Relaxed structures from a DFT study of SiH2Cl2 adsorbed on Si-terminated MnP-type RhSi(011) (axes b < a < c) precovered with 4.4 PF3 per nm²

They can include metastable forms and reference structures, such as a clean host or a free molecule. Learned potentials proposed many of the starting structures, and made any amorphous part.

A slab (Cl2F21H2P7Rh48Si49), relaxed in rev-vdW-DF2 with the first 48 atoms held:
129
Lattice="13.2151 0 0 -5.5688 11.9845 0 0 0 25" pbc="T T F"
Si 12.645 1.027 6
Si 5.431 1.414 6
Si 7.949 4.023 6
Si 0.735 4.41 6
Si 3.253 7.019 6
Si 9.255 7.406 6
Si -1.443 10.016 6
Si 4.559 10.403 6
Rh 10.353 0.718 6.726
Rh 1.421 2.201 6.726
Rh 5.657 3.714 6.726
Rh 9.94 5.197 6.726
Rh 0.961 6.71 6.726
Rh 5.244 8.194 6.726
Rh -3.735 9.707 6.726
Rh 0.548 11.19 6.726
Rh 3.475 0.243 6.992
Rh 7.711 1.756 6.992
Rh -1.221 3.239 6.992
Rh 3.015 4.752 6.992
Rh 7.298 6.235 6.992
Rh -1.681 7.748 6.992
Rh 2.602 9.231 6.992
Rh 6.838 10.744 6.992
Si 3.701 2.543 7.718
Si 9.702 2.93 7.718
Si -0.995 5.539 7.718
Si 5.006 5.926 7.718
Si 7.524 8.535 7.718
Si 0.31 8.922 7.718
Si 2.828 11.531 7.718
Si -4.386 11.918 7.718
Si 0.161 2.173 8.795
Si 6.162 2.559 8.795
Si 8.68 5.169 8.795
Si 1.466 5.556 8.795
Si 3.984 8.165 8.795
Si -3.23 8.552 8.795
Si -0.712 11.161 8.795
Si 5.289 11.548 8.795
Rh 6.848 0.35 9.521
Rh 11.084 1.863 9.521
Rh 2.152 3.346 9.521
Rh 6.388 4.859 9.521
Rh -2.544 6.343 9.521
Rh 1.692 7.856 9.521
Rh 5.975 9.339 9.521
Rh -3.004 10.852 9.521
Rh 4.217 1.404 9.738
Rh 8.453 2.912 9.728
Rh -0.486 4.398 9.722
Rh 3.759 5.91 9.725
Rh 8.04 7.396 9.734
Rh -0.947 8.909 9.733
Rh 3.338 10.39 9.725
Rh 7.581 11.9 9.731
Si 9.153 0.678 10.508
Si 1.898 1.093 10.511
Si 4.472 3.677 10.494
Si 10.406 4.104 10.523
Si -0.268 6.698 10.463
Si 5.716 7.093 10.522
Si 8.288 9.669 10.518
Si 1.014 10.092 10.523
Si 5.595 0.446 11.63
Si 11.72 0.769 11.613
Si 0.899 3.436 11.603
Si 7.043 3.772 11.621
Si 9.433 6.448 11.642
Si 2.354 6.778 11.61
Si 4.711 9.45 11.616
Si -2.372 9.774 11.643
Rh 3.301 0.177 12.243
Rh 7.732 1.569 12.219
Rh -1.391 3.172 12.224
Rh 3.039 4.556 12.181
Rh 7.127 6.18 12.228
Rh 2.436 9.177 12.213
Rh 6.846 10.556 12.221
Rh -1.683 7.581 12.261
Rh 0.332 5.614 12.469
Rh 0.667 1.17 12.807
Rh 5.03 2.587 12.806
Rh 9.206 4.165 12.826
Rh 8.836 8.593 12.821
Rh -0.19 10.143 12.842
Rh 4.167 11.588 12.835
Si 5.262 4.931 12.95
Rh 4.468 7.127 12.873
Si 9.955 1.946 12.967
Si 2.698 2.367 12.97
Si -1.938 5.345 13.029
Si 0.575 7.902 12.987
Si 6.489 8.341 12.997
Si -4.154 10.943 13.016
Si 1.841 11.339 13.015
P 0.147 1.524 14.937
P 5.135 2.176 14.99
P 8.755 4.09 15.009
P 3.71 6.887 14.966
P 8.938 8.181 15.004
P -0.621 10.081 15.023
P 4.476 11.093 14.979
F 11.897 1.69 15.529
F 3.383 5.433 15.509
F 2.378 7.564 15.487
F 0.76 2.836 15.567
F 5.911 10.807 15.589
F 6.023 1.053 15.662
F 8.225 2.753 15.673
F 7.76 5.086 15.726
F 9.824 7.053 15.672
F -1.148 8.749 15.703
F 3.735 9.871 15.651
F -1.606 11.078 15.75
F 3.784 1.861 15.765
F 7.592 7.874 15.79
F 5.57 3.382 15.915
F -3.827 9.386 15.925
F 9.585 0.2 16.023
F 0.688 0.511 16.026
F 9.99 4.286 15.979
F 0.631 10.283 15.968
F 4.667 7.318 16.142
Cl -0.195 5.67 16.346
H -1.951 7.138 18.122
Si -0.613 6.507 18.183
Cl 0.782 7.95 18.616
H -0.518 5.436 19.202

A slab (Cl2F21H2P7Rh48Si49), relaxed in rev-vdW-DF2 with the first 48 atoms held:
129
Lattice="13.2151 0 0 -5.5688 11.9845 0 0 0 25" pbc="T T F"
Si 12.645 1.027 6
Si 5.431 1.414 6
Si 7.949 4.023 6
Si 0.735 4.41 6
Si 3.253 7.019 6
Si 9.255 7.406 6
Si -1.443 10.016 6
Si 4.559 10.403 6
Rh 10.353 0.718 6.726
Rh 1.421 2.201 6.726
Rh 5.657 3.714 6.726
Rh 9.94 5.197 6.726
Rh 0.961 6.71 6.726
Rh 5.244 8.194 6.726
Rh -3.735 9.707 6.726
Rh 0.548 11.19 6.726
Rh 3.475 0.243 6.992
Rh 7.711 1.756 6.992
Rh -1.221 3.239 6.992
Rh 3.015 4.752 6.992
Rh 7.298 6.235 6.992
Rh -1.681 7.748 6.992
Rh 2.602 9.231 6.992
Rh 6.838 10.744 6.992
Si 3.701 2.543 7.718
Si 9.702 2.93 7.718
Si -0.995 5.539 7.718
Si 5.006 5.926 7.718
Si 7.524 8.535 7.718
Si 0.31 8.922 7.718
Si 2.828 11.531 7.718
Si -4.386 11.918 7.718
Si 0.161 2.173 8.795
Si 6.162 2.559 8.795
Si 8.68 5.169 8.795
Si 1.466 5.556 8.795
Si 3.984 8.165 8.795
Si -3.23 8.552 8.795
Si -0.712 11.161 8.795
Si 5.289 11.548 8.795
Rh 6.848 0.35 9.521
Rh 11.084 1.863 9.521
Rh 2.152 3.346 9.521
Rh 6.388 4.859 9.521
Rh -2.544 6.343 9.521
Rh 1.692 7.856 9.521
Rh 5.975 9.339 9.521
Rh -3.004 10.852 9.521
Rh 4.217 1.404 9.738
Rh 8.453 2.912 9.728
Rh -0.486 4.398 9.722
Rh 3.759 5.91 9.725
Rh 8.04 7.396 9.734
Rh -0.947 8.909 9.732
Rh 3.338 10.39 9.725
Rh 7.581 11.9 9.731
Si 9.153 0.678 10.508
Si 1.898 1.093 10.511
Si 4.472 3.677 10.494
Si 10.405 4.104 10.523
Si -0.268 6.698 10.463
Si 5.716 7.093 10.522
Si 8.288 9.669 10.518
Si 1.014 10.092 10.524
Si 5.596 0.446 11.63
Si 11.72 0.769 11.613
Si 0.9 3.436 11.603
Si 7.044 3.772 11.621
Si 9.433 6.448 11.642
Si 2.354 6.779 11.61
Si 4.711 9.45 11.616
Si -2.371 9.775 11.643
Rh 3.301 0.177 12.243
Rh 7.732 1.569 12.218
Rh -1.39 3.172 12.223
Rh 3.039 4.557 12.181
Rh 7.128 6.18 12.229
Rh 2.437 9.177 12.213
Rh 6.846 10.556 12.221
Rh -1.682 7.581 12.26
Rh 0.333 5.614 12.469
Rh 0.667 1.17 12.807
Rh 5.03 2.587 12.806
Rh 9.207 4.165 12.827
Rh 8.836 8.593 12.821
Rh -0.189 10.143 12.844
Rh 4.168 11.588 12.836
Si 5.263 4.931 12.95
Rh 4.468 7.127 12.874
Si 9.956 1.946 12.967
Si 2.698 2.367 12.97
Si -1.937 5.345 13.029
Si 0.575 7.902 12.987
Si 6.49 8.342 12.997
Si -4.154 10.942 13.016
Si 1.842 11.339 13.015
P 0.148 1.52 14.938
P 5.136 2.176 14.99
P 8.756 4.09 15.01
P 3.711 6.888 14.966
P 8.94 8.181 15.004
P -0.618 10.081 15.025
P 4.475 11.093 14.979
F 11.899 1.688 15.529
F 3.386 5.434 15.51
F 2.378 7.564 15.486
F 0.765 2.829 15.571
F 5.91 10.805 15.59
F 6.025 1.053 15.661
F 8.226 2.753 15.674
F 7.761 5.086 15.728
F 9.826 7.053 15.672
F -1.144 8.748 15.706
F 3.732 9.872 15.652
F 3.785 1.859 15.765
F 7.594 7.875 15.79
F -1.603 11.078 15.753
F 5.572 3.382 15.915
F -3.824 9.386 15.925
F 9.585 0.2 16.023
F 0.686 0.503 16.024
F 9.991 4.286 15.98
F 0.634 10.283 15.969
F 4.667 7.321 16.142
Cl -0.195 5.667 16.325
H -1.918 7.148 18.122
Si -0.592 6.49 18.172
Cl 0.834 7.9 18.616
H -0.515 5.406 19.179

A slab (Cl2F21H2P7Rh48Si49), relaxed in rev-vdW-DF2 with the first 48 atoms held:
129
Lattice="13.2151 0 0 -5.5688 11.9845 0 0 0 25" pbc="T T F"
Si 12.645 1.027 6
Si 5.431 1.414 6
Si 7.949 4.023 6
Si 0.735 4.41 6
Si 3.253 7.019 6
Si 9.255 7.406 6
Si -1.443 10.016 6
Si 4.559 10.403 6
Rh 10.353 0.718 6.726
Rh 1.421 2.201 6.726
Rh 5.657 3.714 6.726
Rh 9.94 5.197 6.726
Rh 0.961 6.71 6.726
Rh 5.244 8.194 6.726
Rh -3.735 9.707 6.726
Rh 0.548 11.19 6.726
Rh 3.475 0.243 6.992
Rh 7.711 1.756 6.992
Rh -1.221 3.239 6.992
Rh 3.015 4.752 6.992
Rh 7.298 6.235 6.992
Rh -1.681 7.748 6.992
Rh 2.602 9.231 6.992
Rh 6.838 10.744 6.992
Si 3.701 2.543 7.718
Si 9.702 2.93 7.718
Si -0.995 5.539 7.718
Si 5.006 5.926 7.718
Si 7.524 8.535 7.718
Si 0.31 8.922 7.718
Si 2.828 11.531 7.718
Si -4.386 11.918 7.718
Si 0.161 2.173 8.795
Si 6.162 2.559 8.795
Si 8.68 5.169 8.795
Si 1.466 5.556 8.795
Si 3.984 8.165 8.795
Si -3.23 8.552 8.795
Si -0.712 11.161 8.795
Si 5.289 11.548 8.795
Rh 6.848 0.35 9.521
Rh 11.084 1.863 9.521
Rh 2.152 3.346 9.521
Rh 6.388 4.859 9.521
Rh -2.544 6.343 9.521
Rh 1.692 7.856 9.521
Rh 5.975 9.339 9.521
Rh -3.004 10.852 9.521
Rh 4.217 1.404 9.731
Rh 8.446 2.918 9.736
Rh -0.484 4.4 9.732
Rh 3.755 5.903 9.727
Rh 8.038 7.394 9.733
Rh -0.939 8.906 9.734
Rh 3.339 10.39 9.722
Rh 7.584 11.903 9.725
Si 9.121 0.707 10.463
Si 1.896 1.1 10.511
Si 4.466 3.676 10.526
Si 10.408 4.098 10.523
Si -0.239 6.674 10.507
Si 5.713 7.086 10.517
Si 8.298 9.666 10.5
Si 1.018 10.097 10.518
Si 5.608 0.464 11.644
Si 11.739 0.78 11.603
Si 0.893 3.455 11.611
Si 7.01 3.781 11.643
Si 9.418 6.447 11.628
Si 2.347 6.767 11.618
Si 4.728 9.43 11.608
Si -2.362 9.759 11.624
Rh 3.306 0.189 12.218
Rh -1.391 3.173 12.224
Rh 3.033 4.579 12.231
Rh 7.128 6.175 12.231
Rh -1.663 7.555 12.231
Rh 2.432 9.163 12.221
Rh 6.876 10.554 12.182
Rh 7.704 1.588 12.269
Rh 4.151 11.603 12.466
Rh 0.655 1.144 12.84
Rh 5.016 2.611 12.844
Rh 9.194 4.146 12.826
Rh 0.341 5.578 12.816
Rh 4.507 7.184 12.843
Rh 8.864 8.587 12.834
Rh -0.193 10.148 12.803
Si 9.964 1.902 12.988
Si 2.68 2.353 12.981
Si 5.239 4.965 13.034
Si -1.991 5.341 13.004
Si 0.568 7.924 12.956
Si 6.542 8.363 12.959
Si -4.127 10.932 12.979
Si 1.876 11.334 13.021
P -0.091 1.011 14.939
P 0.669 5.044 14.946
P 5.08 2.193 15.03
P 8.729 4.087 15.001
P 4.11 7.603 15
P 8.941 8.177 15.02
P -0.649 10.066 14.985
F 6.667 11.768 15.381
F 1.392 3.721 15.455
F -0.988 2.141 15.591
F 7.313 4.421 15.629
F 2.823 8.313 15.582
F 5.167 8.608 15.637
F -2.064 10.386 15.619
F 4.068 1.167 15.691
F 7.915 7.166 15.685
F 6.379 1.725 15.796
F 8.989 2.741 15.803
F 1.498 6.048 15.838
F -2.98 7.692 15.781
F -0.375 8.712 15.771
F -0.594 4.958 15.898
F 9.604 5.005 15.944
F 8.592 9.411 15.947
F 0.218 10.984 15.938
F 4.713 3.421 15.959
F 0.993 0.912 16.081
F 4.258 6.466 16.088
Cl 3.533 11.47 16.161
Si 8.96 0.189 18.095
H 7.811 1.119 18.173
Cl 10.677 1.208 18.576
H 3.263 11.005 18.996

A slab (Cl2F21H2P7Rh48Si49), relaxed in rev-vdW-DF2 with the first 48 atoms held:
129
Lattice="13.2151 0 0 -5.5688 11.9845 0 0 0 25" pbc="T T F"
Si 12.645 1.027 6
Si 5.431 1.414 6
Si 7.949 4.023 6
Si 0.735 4.41 6
Si 3.253 7.019 6
Si 9.255 7.406 6
Si -1.443 10.016 6
Si 4.559 10.403 6
Rh 10.353 0.718 6.726
Rh 1.421 2.201 6.726
Rh 5.657 3.714 6.726
Rh 9.94 5.197 6.726
Rh 0.961 6.71 6.726
Rh 5.244 8.194 6.726
Rh -3.735 9.707 6.726
Rh 0.548 11.19 6.726
Rh 3.475 0.243 6.992
Rh 7.711 1.756 6.992
Rh -1.221 3.239 6.992
Rh 3.015 4.752 6.992
Rh 7.298 6.235 6.992
Rh -1.681 7.748 6.992
Rh 2.602 9.231 6.992
Rh 6.838 10.744 6.992
Si 3.701 2.543 7.718
Si 9.702 2.93 7.718
Si -0.995 5.539 7.718
Si 5.006 5.926 7.718
Si 7.524 8.535 7.718
Si 0.31 8.922 7.718
Si 2.828 11.531 7.718
Si -4.386 11.918 7.718
Si 0.161 2.173 8.795
Si 6.162 2.559 8.795
Si 8.68 5.169 8.795
Si 1.466 5.556 8.795
Si 3.984 8.165 8.795
Si -3.23 8.552 8.795
Si -0.712 11.161 8.795
Si 5.289 11.548 8.795
Rh 6.848 0.35 9.521
Rh 11.084 1.863 9.521
Rh 2.152 3.346 9.521
Rh 6.388 4.859 9.521
Rh -2.544 6.343 9.521
Rh 1.692 7.856 9.521
Rh 5.975 9.339 9.521
Rh -3.004 10.852 9.521
Rh 4.22 1.397 9.733
Rh 8.451 2.918 9.741
Rh -0.484 4.402 9.725
Rh 3.756 5.907 9.725
Rh 8.034 7.395 9.728
Rh -0.94 8.91 9.734
Rh 3.336 10.392 9.732
Rh 7.581 11.9 9.722
Si 9.145 0.683 10.515
Si 1.93 1.081 10.462
Si 4.467 3.673 10.527
Si 10.405 4.108 10.493
Si -0.237 6.675 10.522
Si 5.713 7.088 10.507
Si 8.294 9.668 10.52
Si 1.017 10.094 10.521
Si 5.611 0.471 11.65
Si 11.694 0.768 11.598
Si 0.894 3.495 11.607
Si 6.997 3.761 11.634
Si 9.408 6.477 11.62
Si 2.323 6.757 11.615
Si 4.712 9.456 11.61
Si -2.383 9.774 11.641
Rh -1.409 3.178 12.179
Rh 3.036 4.581 12.211
Rh 7.118 6.174 12.217
Rh -1.658 7.57 12.23
Rh 2.429 9.159 12.227
Rh 6.85 10.562 12.219
Rh 3.329 0.172 12.264
Rh 7.728 1.569 12.254
Rh 0.693 1.168 12.469
Rh 9.179 4.154 12.802
Rh 4.493 7.168 12.834
Rh 8.854 8.605 12.821
Rh -0.186 10.138 12.818
Rh 4.179 11.588 12.813
Rh 5.018 2.607 12.855
Rh 0.317 5.553 12.873
Si 9.967 1.949 12.975
Si 2.664 2.355 12.977
Si 5.243 4.954 13.022
Si -2.009 5.353 12.951
Si 0.569 7.901 13.002
Si 6.526 8.348 12.961
Si -4.164 10.98 13.02
Si 1.858 11.329 13.035
P 4.859 11.284 14.909
P 5.096 2.216 15.048
P 8.752 4.082 14.984
P 0.42 4.73 14.953
P 3.901 7.279 14.973
P 8.978 8.182 15.007
P -0.605 10.074 15
F 11.503 0.344 15.415
F -0.729 3.761 15.462
F 1.626 3.838 15.46
F 5.553 9.982 15.497
F 7.358 4.426 15.647
F 3.018 6.152 15.641
F 3.113 8.518 15.57
F 4.077 1.204 15.73
F 7.982 7.159 15.691
F -2.917 7.703 15.729
F -2.005 10.403 15.659
F 6.394 1.743 15.808
F 9.021 2.724 15.763
F -0.308 8.738 15.803
F 9.664 4.984 15.906
F 0.286 11.013 15.91
F 4.746 3.457 15.964
F 5.076 7.248 16.025
F 8.647 9.408 15.955
H 1.078 0.487 16.121
F 3.808 11.491 16.07
F 0.356 5.749 16.151
Si 1.262 0.378 17.592
H -3.119 11.564 17.972
Cl 1.48 2.273 18.358
Cl 7.241 11.475 18.401

A slab (Cl2F21H2P7Rh48Si49), relaxed in rev-vdW-DF2 with the first 48 atoms held:
129
Lattice="13.2151 0 0 -5.5688 11.9845 0 0 0 25" pbc="T T F"
Si 12.645 1.027 6
Si 5.431 1.414 6
Si 7.949 4.023 6
Si 0.735 4.41 6
Si 3.253 7.019 6
Si 9.255 7.406 6
Si -1.443 10.016 6
Si 4.559 10.403 6
Rh 10.353 0.718 6.726
Rh 1.421 2.201 6.726
Rh 5.657 3.714 6.726
Rh 9.94 5.197 6.726
Rh 0.961 6.71 6.726
Rh 5.244 8.194 6.726
Rh -3.735 9.707 6.726
Rh 0.548 11.19 6.726
Rh 3.475 0.243 6.992
Rh 7.711 1.756 6.992
Rh -1.221 3.239 6.992
Rh 3.015 4.752 6.992
Rh 7.298 6.235 6.992
Rh -1.681 7.748 6.992
Rh 2.602 9.231 6.992
Rh 6.838 10.744 6.992
Si 3.701 2.543 7.718
Si 9.702 2.93 7.718
Si -0.995 5.539 7.718
Si 5.006 5.926 7.718
Si 7.524 8.535 7.718
Si 0.31 8.922 7.718
Si 2.828 11.531 7.718
Si -4.386 11.918 7.718
Si 0.161 2.173 8.795
Si 6.162 2.559 8.795
Si 8.68 5.169 8.795
Si 1.466 5.556 8.795
Si 3.984 8.165 8.795
Si -3.23 8.552 8.795
Si -0.712 11.161 8.795
Si 5.289 11.548 8.795
Rh 6.848 0.35 9.521
Rh 11.084 1.863 9.521
Rh 2.152 3.346 9.521
Rh 6.388 4.859 9.521
Rh -2.544 6.343 9.521
Rh 1.692 7.856 9.521
Rh 5.975 9.339 9.521
Rh -3.004 10.852 9.521
Rh 4.217 1.403 9.738
Rh 8.453 2.911 9.728
Rh -0.486 4.398 9.722
Rh 3.759 5.91 9.725
Rh 8.04 7.396 9.734
Rh -0.947 8.909 9.732
Rh 3.338 10.39 9.725
Rh 7.581 11.899 9.731
Si 9.153 0.678 10.508
Si 1.897 1.093 10.512
Si 4.473 3.677 10.494
Si 10.405 4.104 10.523
Si -0.268 6.698 10.462
Si 5.716 7.093 10.522
Si 8.289 9.669 10.518
Si 1.014 10.093 10.523
Si 5.596 0.446 11.63
Si 11.721 0.769 11.613
Si 0.9 3.436 11.603
Si 7.044 3.772 11.621
Si 9.432 6.448 11.642
Si 2.354 6.778 11.609
Si 4.711 9.45 11.616
Si -2.372 9.774 11.643
Rh 3.301 0.177 12.242
Rh 7.733 1.569 12.219
Rh -1.39 3.173 12.223
Rh 3.039 4.556 12.181
Rh 7.127 6.18 12.228
Rh 2.437 9.178 12.213
Rh 6.846 10.556 12.22
Rh -1.683 7.581 12.26
Rh 0.333 5.614 12.468
Rh 0.668 1.17 12.809
Rh 5.03 2.587 12.807
Rh 9.207 4.165 12.827
Rh 8.836 8.593 12.821
Rh -0.189 10.143 12.843
Rh 4.168 11.588 12.836
Si 5.262 4.931 12.95
Rh 4.468 7.127 12.873
Si 9.956 1.946 12.968
Si 2.699 2.367 12.97
Si -1.937 5.345 13.028
Si 0.575 7.902 12.985
Si 6.49 8.342 12.997
Si -4.154 10.943 13.016
Si 1.842 11.339 13.016
P 0.151 1.523 14.941
P 5.135 2.179 14.991
P 8.755 4.093 15.01
P 3.707 6.889 14.964
P 8.937 8.184 15.005
P -0.62 10.083 15.024
P 4.481 11.096 14.979
F 11.903 1.696 15.533
F 3.372 5.436 15.505
F 2.377 7.573 15.482
F 0.773 2.832 15.57
F 5.919 10.814 15.585
F 6.023 1.058 15.665
F 8.225 2.757 15.676
F 7.761 5.09 15.726
F 9.823 7.057 15.676
F -1.149 8.752 15.705
F 3.744 9.874 15.657
F -1.605 11.082 15.748
F 3.784 1.865 15.767
F 7.591 7.879 15.79
F 5.57 3.387 15.915
F -3.828 9.391 15.924
F 9.59 0.204 16.023
F 0.689 0.506 16.027
F 9.99 4.29 15.979
F 0.631 10.286 15.97
F 4.663 7.315 16.142
Cl -0.192 5.671 16.306
H -1.909 7.144 18.115
Si -0.584 6.485 18.159
Cl 0.844 7.893 18.605
H -0.504 5.396 19.16

A slab (F21P7Rh48Si48), relaxed in rev-vdW-DF2 with the first 48 atoms held:
124
Lattice="13.2151 0 0 -5.5688 11.9845 0 0 0 25" pbc="T T F"
Si 12.645 1.027 6
Si 5.431 1.414 6
Si 7.949 4.023 6
Si 0.735 4.41 6
Si 3.253 7.019 6
Si 9.255 7.406 6
Si -1.443 10.016 6
Si 4.559 10.403 6
Rh 10.353 0.718 6.726
Rh 1.421 2.201 6.726
Rh 5.657 3.714 6.726
Rh 9.94 5.197 6.726
Rh 0.961 6.71 6.726
Rh 5.244 8.194 6.726
Rh -3.735 9.707 6.726
Rh 0.548 11.19 6.726
Rh 3.475 0.243 6.992
Rh 7.711 1.756 6.992
Rh -1.221 3.239 6.992
Rh 3.015 4.752 6.992
Rh 7.298 6.235 6.992
Rh -1.681 7.748 6.992
Rh 2.602 9.231 6.992
Rh 6.838 10.744 6.992
Si 3.701 2.543 7.718
Si 9.702 2.93 7.718
Si -0.995 5.539 7.718
Si 5.006 5.926 7.718
Si 7.524 8.535 7.718
Si 0.31 8.922 7.718
Si 2.828 11.531 7.718
Si -4.386 11.918 7.718
Si 0.161 2.173 8.795
Si 6.162 2.559 8.795
Si 8.68 5.169 8.795
Si 1.466 5.556 8.795
Si 3.984 8.165 8.795
Si -3.23 8.552 8.795
Si -0.712 11.161 8.795
Si 5.289 11.548 8.795
Rh 6.848 0.35 9.521
Rh 11.084 1.863 9.521
Rh 2.152 3.346 9.521
Rh 6.388 4.859 9.521
Rh -2.544 6.343 9.521
Rh 1.692 7.856 9.521
Rh 5.975 9.339 9.521
Rh -3.004 10.852 9.521
Rh 4.22 1.397 9.734
Rh 8.451 2.918 9.742
Rh -0.484 4.402 9.725
Rh 3.757 5.908 9.726
Rh 8.034 7.395 9.728
Rh -0.94 8.911 9.734
Rh 3.336 10.391 9.731
Rh 7.581 11.9 9.722
Si 9.145 0.683 10.517
Si 1.93 1.081 10.462
Si 4.466 3.673 10.525
Si 10.406 4.107 10.492
Si -0.236 6.675 10.523
Si 5.714 7.088 10.505
Si 8.293 9.669 10.519
Si 1.017 10.094 10.522
Si 5.612 0.469 11.65
Si 11.692 0.768 11.599
Si 0.894 3.495 11.608
Si 6.998 3.759 11.632
Si 9.408 6.479 11.62
Si 2.321 6.757 11.616
Si 4.711 9.458 11.61
Si -2.383 9.775 11.642
Rh -1.409 3.178 12.18
Rh 3.035 4.58 12.212
Rh 7.119 6.173 12.216
Rh -1.658 7.571 12.23
Rh 2.43 9.16 12.228
Rh 6.848 10.562 12.219
Rh 3.329 0.173 12.264
Rh 7.73 1.568 12.255
Rh 0.692 1.168 12.466
Rh 5.018 2.605 12.848
Rh 9.179 4.153 12.798
Rh 4.491 7.165 12.83
Rh 8.852 8.606 12.818
Rh -0.186 10.14 12.819
Rh 4.182 11.589 12.822
Si -2.008 5.353 12.946
Rh 0.318 5.555 12.876
Si 9.969 1.949 12.982
Si 2.662 2.355 12.979
Si 5.245 4.951 13.015
Si 0.569 7.903 13.002
Si 6.525 8.347 12.958
Si -4.165 10.981 13.017
Si 1.859 11.329 13.037
P 4.859 11.264 14.913
P 5.105 2.211 15.039
P 8.748 4.094 14.979
P 0.4 4.75 14.965
P 3.897 7.248 14.97
P 8.97 8.197 15.009
P -0.606 10.078 15.004
F 11.531 0.28 15.445
F -0.792 3.841 15.486
F 1.562 3.813 15.5
F 5.51 9.936 15.495
F 7.351 4.433 15.637
F 3.041 6.092 15.625
F 3.08 8.461 15.579
F 4.094 1.2 15.722
F 7.972 7.177 15.694
F -2.927 7.721 15.735
F -1.998 10.42 15.67
F 6.41 1.743 15.791
F 9.026 2.744 15.768
F -0.316 8.738 15.802
F 9.651 5.01 15.898
F 8.636 9.428 15.945
F 0.302 11.007 15.908
F 4.759 3.454 15.956
F 5.071 7.229 16.024
F 0.375 5.79 16.148
F 3.806 11.488 16.071
